First-principles data

HSE06 gives a Cu–C defect pair (Cuᵢ–C(O)) in α-quartz silica (P3₂21) (net spin 1 μB at charge -2 and 0 μB at charge -3, in a metastable form at charge -2) (remark: one charge is never the lowest (negative U); an unsure charge correction) a ΔQ (-2/-3) of 1.85 amu^½ Å and a maximum atomic displacement between charge states -2 and -3 of 0.11 Å.
r2SCAN gives a Re atom occupying a Ga lattice site (Re(Ga)) in monoclinic gallium(III) oxide (on the Ga site with 6 O neighbours at a mean 2.00 Å, net spin 0 μB at charge +4 and 1 μB at charge +3, in a metastable form at charge +4) (remark: one charge would lose its carrier to a band) a ΔQ (+4/+3) of 2.08 amu^½ Å and a maximum atomic displacement between charge states +4 and +3 of 0.14 Å.
DD-r²SCAN gives interstitial Cu in α-Al2O3 (R-3c) (net spin 1 μB at charge 0 and 0 μB at charge -1, in a metastable form at charge 0) (remark: one charge is never the lowest (negative U)) a ΔQ (0/-1) of 4.28 amu^½ Å and a maximum atomic displacement between charge states 0 and -1 of 0.63 Å.
HSE06 gives a N atom occupying an O lattice site (N(O)) in MgO (magnesium oxide) (Fm3̄m) (net spin 1 μB at charge 0 and 0 μB at charge -1) a ΔQ (0/-1) of 1.35 amu^½ Å and a maximum atomic displacement between charge states 0 and -1 of 0.09 Å.